First-principles data

r2SCAN+D3(BJ) predicts that neutral In on the Sc site (site 2 of 2) in scandium indium aluminum nitride Sc2InAl2N5 (space group Imm2, orthorhombic) (pure-element reservoirs, 50-atom supercell) has a defect formation energy of 4.99 eV.
HISS predicts that a (10-10) slab of Sc4RhPd2Ga intermetallic (space group R-3m, rhombohedral) (film 6.7 angstroms in thickness) has a density of states within about 0.2 eV of the Fermi level of 0.548 states/eV per atom.
r2SCAN+rVV10 gives the CaZnPH (11-20) surface (space group P6_3mc, hexagonal) (film 6.0 angstroms in thickness) a calculated smallest direct gap of 1.636 eV.
mBEEF predicts that a (001) slab of bismuth gallium oxide BiGaO3 (space group P2_1/c, monoclinic) (film 15.1 angstroms in thickness) has an electron affinity of 2.65 eV.
HISS gives a (110) film of Ta3Nb4Rh (about 9 Å thick, with Zr for the outermost Nb) a density of states within about 0.2 eV of the Fermi level of 0.902 states/eV per atom.
PBEsol predicts that a (11-20) slab of strontium nickel germanide Sr2NiGe (space group R3m, rhombohedral) (film 4.2 angstroms in thickness) has a surface energy of 0.72 J/m².
PBEsol gives Fe5Si3 (space group Cmmm) a density of states within about 0.4 eV of the Fermi level of 0.588 states/eV per atom, a spin polarisation near the Fermi level of 24.85 %, a largest spin moment on one atom of 2.523 μB, a magnetocrystalline anisotropy (positive for an easy axis) of -0.012 meV/atom, a magnetocrystalline anisotropy per volume (positive for an easy axis) of -0.186 MJ/m³ and an orbital moment of the most magnetic element of 0.008 μB. In the lab, Fe5Si3 (D8_8 (Mn5Si3 type), P63/mcm) shows an ordered moment of 1.55 μB (for Fe, 0 K, 6g site).
r2SCAN+D3(BJ) gives Ti at the vanadium position in a sheet of vanadium selenide VSe5 (substitution level 1/6) (remark: doubtful) a density of states within about 0.4 eV of the Fermi level of 0.200 states/eV per atom.